DFT results

Task: estimate the r2SCAN result for SrYCuSe3 (No. 63) (remark: without LO-TO splitting).
Answer: ω_max(Γ) 209 cm-1